Task: estimate the HISS result for Ge-site Sb (Sb_Ge) (10-fold site) in Ti3HfGe2Si6 [#5] (substituted fraction x = 1/6).
Answer: average DOS within approximately ±0.4 eV of the Fermi level 0.244 states/eV per atom

Q: What does SevenNet-0 (machine-learned potential) give for Pd-site Au (Au_Pd) (site 2 of 2) in Pd3NaGe2 [#74] (substituted fraction x = 1/18)?
A: The substitution energy is 0.8 eV.

Task: estimate the PBEsol result for a NiSn2F6(10-10) slab [#147] (d_slab = 10.1 Å).
Answer: ionization energy 5.5 eV

Task: estimate the r²SCAN result for C-site Cl (Cl_C) in α-yttrium dicarbide (substituted fraction x = 1/16).
Answer: average DOS within approximately ±0.4 eV of the Fermi level 0.240 states/eV per atom

Task: estimate the PET-OMat-S (machine-learned potential) result for La2Pd4InAl [P-3m1].
Answer: formation energy per atom -0.8 eV atom⁻¹

Q: What does r²SCAN give for Pb4SeTeS2 [Cmmm]?
A: The mass density is 7.728 g/cm^3, the mean nearest-neighbour (NN) spacing is 3.059 Å, the a-axis length is 8.739 Å, the lattice parameter b is 12.37 Å, the c is 4.372 Å and the average distance between Te and its 6 nearest neighbours is 3.156 Å.

Q: What does r²SCAN give for neutral antisite Cr on the Nb sublattice (Cr_Nb) (site 3 of 3) in CrNb5 [#65] (cell size N_atoms = 24)?
A: The average DOS within approximately ±0.4 eV of the Fermi level is 1.198 states/eV per atom.

Task: estimate the r²SCAN result for ErRbO2 [#166].
Answer: largest local spin magnetic moment μ_spin 2.860 μB

Q: What does HSE12 give for VS2H [R3m]?
A: The calculated Eg is 1.7 eV.

Q: What does TASK give for CoMnCrSi [#216]?
A: The average DOS within approximately ±0.2 eV of the Fermi level is 0.260 states/eV per atom, the Fermi-surface average of vF is 5.168 10⁵ m/s, the spin polarization around the Fermi energy is 99.70 % and the largest local spin magnetic moment μ_spin is 3.581 μB.

Q: What does HSE06 give for the (010) surface of Zr2Ti3RuN6 [C2/m] (9.2 Å film) (remark: doubtful: it includes the strain energy of another functional's geometry)?
A: The surface energy σ is 2.6 J/m^2.

Task: estimate the rVV10 result for a freestanding sheet of PtHf3Se8 [#12] (1-layer).
Answer: electron affinity 4.9 eV

Task: estimate the PBEsol result for Y4N2Te3 [#12].
Answer: electron effective mass m* 0.46 mₑ

Task: estimate the r2SCAN+SOC result for the (11-20) surface of Sc4GaAlN2 [P-6m2] (6.4 Å film).
Answer: WF 2.9 eV

Task: estimate the r2SCAN+rVV10 result for neutral antisite Ti on the Co sublattice (Ti_Co) in Co3Ti5 [#193] (cell size N_atoms = 32).
Answer: average DOS within approximately ±0.4 eV of the Fermi level 1.013 states/eV per atom

Task: estimate the HISS result for the (010) surface of Ag4SiSe4 [Cm] (8.8 Å film).
Answer: electron affinity 5.2 eV

Q: What does r2SCAN+rVV10 give for YRh2NiB [P2/m]?
A: The average DOS within approximately ±0.4 eV of the Fermi level is 0.140 states/eV per atom.

Q: What does r²SCAN give for Ba4Ga6Al8SiGe [I-42m]?
A: The calculated Eg is 0.0 eV.

Q: What does r²SCAN give for Pd8InGa2 [Immm]?
A: The formation energy per atom is -0.5 eV atom⁻¹.

Q: What does PBEsol give for a Sn6InRh4(001) slab [#121] (d_slab = 9.7 Å)?
A: The WF is 4.6 eV.

Q: What does r²SCAN give for Ag7Pd2 [#189]?
A: The a-axis length is 7.860 Å and the c is 2.838 Å.

Q: What does PET-OMAD-S (machine-learned potential) give for W6Ta [#139]?
A: The bulk modulus K is 275 GPa.

Q: What does MS0 give for L12 Pd3Pu [#221]?
A: The average DOS within approximately ±0.2 eV of the Fermi level is 6.405 states/eV per atom and the Fermi-surface average of vF is 0.760 10⁵ m/s.

Q: What does PBEsol give for Cu-site Au (Au_Cu) (site 4 of 4) in AlCu11 [#189] (substituted fraction x = 1/33)?
A: The substitution energy is -0.1 eV.